DFT results

amorphous SiO$_2$ surface with an OH density of 4.1 nm⁻², reaction O-H* + Hf(NMe2)4 → O-Hf(NMe2)3* + HNMe2 (Hf(NMe2)4 = tetrakis(dimethylamido)hafnium) at a full inhibitor layer of 1,2,4-triazole (bound by triazole + OH* → C2H2N3* + H2O; 3.4 per nm²), 1.45 nm² slab cell, gas phase at 10 Pa by transition-state theory on ωB97M-V//r2SCAN+rVV10 (remark: not checked against measurements; a higher saddle may lie on the way; an unconfirmed saddle; one patch of a glass that a learned potential made; the slab has a lower form; with estimated vibrations) → log10 of the first-order rate constant for reaction of the adsorbed species, in s⁻¹, at 250 °C 4.6
a-Si$_3$N$_4$ slab terminated by NH$_2$ (4.3 nm⁻²) and NH (4.3 nm⁻²), reaction N-H* + Ru(tmm)(CO)3 → N-Ru(CO)3(tmm·H)* (Ru(tmm)(CO)3 = tricarbonyl(trimethylenemethane)ruthenium) at a full inhibitor layer of methanesulfonic acid (bound by MeSO3H + NH2* → CH3SO3* + NH3; 3.4 per nm²), 1.16 nm² slab cell, gas phase at 10 Pa by transition-state theory on optB88-vdW//r2SCAN+rVV10 (remark: not checked against measurements; a higher saddle may lie on the way; from a constrained structure, not a true saddle; its edge-sharing tetrahedra may be unusually reactive; one patch of a glass that a learned potential made; the slab has a lower form; the true top may be higher; with estimated vibrations) → log10 of the first-order rate constant for reaction of the adsorbed species, in s⁻¹, at 250 °C -14.9
bare Ru(0001) surface, reaction Ru(chd)(CO)3 → C9H7O3Ru* + H* (by C-H scission; Ru(chd)(CO)3 = tricarbonyl(1,3-cyclohexadiene)ruthenium) at a full inhibitor layer of butylphosphonic acid (bound by BuPO3H2 → PC4H10O3* + ½ H2; 5.7 per nm²), 1.57 nm² slab cell, gas phase at 10 Pa by transition-state theory on optB88-vdW//r2SCAN+rVV10 (remark: not checked against measurements; a surface atom is drawn up, over an unknown barrier; from a constrained structure, not a true saddle; the reference layer relaxed to a lower form; with estimated vibrations) → log10 of the first-order rate constant for reaction of the adsorbed species, in s⁻¹, at 250 °C -51.9
amorphous Al2O3 with 7.2 OH per nm², carrying the product of MoCl5 → MoCl4* + Cl* (with one of the surface's O pulled off it and onto the Mo in the product's settled form, so that the unit has no bond to the surface), reaction MoOCl4* + H2 → MoHCl4(OH)*, 1.11 nm² slab cell, gas phase at 10 Pa by transition-state theory on HSE06-D3(BJ)//r2SCAN+rVV10 (remark: not checked against measurements; one patch of a glass that a learned potential made; the precursor's own reaction is doubtful; the slab has a lower form; with estimated vibrations) → log10 of the first-order rate constant for reaction of the adsorbed species, in s⁻¹, at 250 °C -9.8
bare W(110) surface, reaction MoO2Cl2 → MoO2Cl* + Cl* at a full inhibitor layer of 3-hexyne (bound by hexyne → C6H9* + ½ H2; 3.4 per nm²), less one molecule per cell,, 1.48 nm² slab cell, gas phase at 10 Pa by transition-state theory on rev-vdW-DF2//r2SCAN+rVV10 (remark: not checked against measurements; an unconfirmed saddle; with estimated vibrations) → log10 of the first-order rate constant for reaction of the adsorbed species, in s⁻¹, at 400 °C 10.3
amorphous HfO$_2$ surface with an OH density of 6.7 nm⁻², reaction [C4H9O3P]H* + MoO2Cl2 → [C4H9O3P]MoOCl2(OH)* at a full inhibitor layer of butylphosphonic acid (bound by BuPO3H2 + OH* → PC4H10O3* + H2O; 3.3 per nm²), less one molecule per cell,, 1.19 nm² slab cell, gas phase at 10 Pa by transition-state theory on HSE06-D3(BJ)//r2SCAN+rVV10 (remark: not checked against measurements; one patch of a glass that a learned potential made; with estimated vibrations) → log10 of the first-order rate constant for reaction of the adsorbed species, in s⁻¹, at 400 °C 1.6